Calculated properties

r2SCAN+rVV10 shifted to the HSE06 gap gives monoclinic C₂H₈Cl₃CuN [No. 15] a refractive index at 589 nm (at 62° from c) of 1.64, a refractive index at 589 nm (along b) of 1.80 and a refractive index at 589 nm (at 26° from a) of 1.83. r2SCAN+U shifted to the HSE06 gap predicts that monoclinic KTl₂VF₆ [No. 14] has a refractive index at 589 nm (along b) of 1.67, a refractive index at 589 nm (at 20° from a) of 1.67 and a refractive index at 589 nm (at 55° from c) of 1.68. r2SCAN+rVV10 shifted to the HSE06 gap gives orthorhombic BaPb₃Te₄ [No. 65] a refractive index at 589 nm (along a) of 5.96, a refractive index at 589 nm (along b) of 5.82 and a refractive index at 589 nm (along c) of 6.01. r2SCAN+rVV10 shifted to the HSE06 gap predicts that monoclinic BaCe₂Si₂S₈ [No. 9] has a refractive index at 589 nm (along b) of 2.10, a refractive index at 589 nm (at 9° from a) of 2.10 and a refractive index at 589 nm (nearly perpendicular to the ab plane) of 2.15. r2SCAN shifted to the HSE06 gap gives triclinic Ho₄Zr₃O₁₂ [No. 2] a refractive index at 589 nm (at 42° from c) of 1.99, a refractive index at 589 nm (at 42° from b) of 2.03 and a refractive index at 589 nm (at 48° from b) of 2.04. r2SCAN+rVV10 shifted to the HSE06 gap gives monoclinic Na₂PuSbTe₄ [No. 10] a refractive index at 589 nm (nearly perpendicular to the ab plane) of 3.23, a refractive index at 589 nm (at 3° from a) of 3.77 and a refractive index at 589 nm (along b) of 4.16. r2SCAN+rVV10 shifted to the HSE06 gap gives orthorhombic FrCeZnSe₃ [No. 63] a refractive index at 589 nm (along a) of 2.21, a refractive index at 589 nm (along b) of 2.11 and a refractive index at 589 nm (along c) of 2.21. r2SCAN+U+rVV10 shifted to the HSE06 gap gives trigonal HgVCl₂ [No. 164] a refractive index at 589 nm (across c) of 2.91 and a refractive index at 589 nm (along c) of 2.14. r2SCAN+U shifted to the HSE06 gap predicts that monoclinic NaUI₄Br₂ [No. 5] has a refractive index at 589 nm (along b) of 2.54, a refractive index at 589 nm (at 46° from c) of 2.66 and a refractive index at 589 nm (at 24° from a) of 2.84. r2SCAN shifted to the HSE06 gap gives ErP5O14 [Pnma] a refractive index at 589 nm (along a) of 1.62, a refractive index at 589 nm (along b) of 1.62 and a refractive index at 589 nm (along c) of 1.64. r2SCAN+U+rVV10 shifted to the HSE06 gap predicts that monoclinic MgMnBr₄ [No. 10] has a refractive index at 589 nm (along c) of 1.90, a refractive index at 589 nm (along b) of 1.94 and a refractive index at 589 nm (along a) of 1.94. r2SCAN+U shifted to the HSE06 gap predicts that Li5Ni5Sn2O12 [C2] has a refractive index at 589 nm (at 34° from a) of 2.01, a refractive index at 589 nm (at 23° from c) of 2.62 and a refractive index at 589 nm (along b) of 2.73. r2SCAN+U shifted to the HSE06 gap predicts that orthorhombic BiMnO₄ [No. 63] has a refractive index at 589 nm (along a) of 2.70, a refractive index at 589 nm (along b) of 2.66 and a refractive index at 589 nm (along c) of 2.41. r2SCAN+rVV10 shifted to the HSE06 gap predicts that triclinic CHO [No. 2] has a refractive index at 589 nm (at 46° from b) of 1.55, a refractive index at 589 nm (at 28° from a) of 1.80 and a refractive index at 589 nm (at 10° from c) of 1.91. r2SCAN+rVV10 shifted to the HSE06 gap gives monoclinic ErBr₃ [No. 12] a refractive index at 589 nm (perpendicular to the ab plane) of 1.89, a refractive index at 589 nm (along a) of 1.92 and a refractive index at 589 nm (along b) of 1.92. r2SCAN shifted to the HSE06 gap predicts that orthorhombic TlSm₂F₇ [No. 65] has a refractive index at 589 nm (along a) of 1.57, a refractive index at 589 nm (along b) of 1.58 and a refractive index at 589 nm (along c) of 1.57. r2SCAN+rVV10 shifted to the HSE06 gap gives K2PbZrTe4 [P2/m] a refractive index at 589 nm (at 4° from a) of 3.68, a refractive index at 589 nm (along b) of 3.05 and a refractive index at 589 nm (nearly perpendicular to the ab plane) of 3.05. r2SCAN shifted to the HSE06 gap gives monoclinic CdInO(AsO₄) [No. 15] a refractive index at 589 nm (at 12° from a) of 1.86, a refractive index at 589 nm (at 12° from c) of 1.90 and a refractive index at 589 nm (along b) of 1.94. r2SCAN shifted to the HSE06 gap with spin–orbit coupling predicts that monoclinic Sr₂SnBiP [No. 11] has a refractive index at 589 nm (along b) of 3.72, a refractive index at 589 nm (at 52° from a) of 3.38 and a refractive index at 589 nm (at 36° from c) of 4.39. Experiment gives TiS2 (P-3m1) a refractive index of 3.79 (at 589 nm, only one index listed) and a refractive index of 3.7. r2SCAN shifted to the HSE06 gap predicts that tetragonal TiS₂ [No. 87] has a refractive index at 589 nm (across c) of 4.32 and a refractive index at 589 nm (along c) of 4.75. r2SCAN shifted to the HSE06 gap predicts that tetragonal CsNa₂NbO₄ [No. 121] has a refractive index at 589 nm (across c) of 1.76 and a refractive index at 589 nm (along c) of 1.77. When K2TaCl6 (phase not stated) is measured, the refractive index is 1.789. r2SCAN+rVV10 shifted to the HSE06 gap gives tetragonal K₂TaCl₆ [No. 139] a refractive index at 589 nm (across c) of 1.86 and a refractive index at 589 nm (along c) of 1.88. r2SCAN shifted to the HSE06 gap predicts that rhombohedral Na₈CmSi₆O₁₈ [No. 166] has a refractive index at 589 nm (across c) of 2.35 and a refractive index at 589 nm (along c) of 1.79. r2SCAN+rVV10 shifted to the HSE06 gap predicts that monoclinic K₂TmSbTe₄ [No. 10] has a refractive index at 589 nm (nearly perpendicular to the ab plane) of 3.16, a refractive index at 589 nm (at 3° from a) of 4.28 and a refractive index at 589 nm (along b) of 4.35.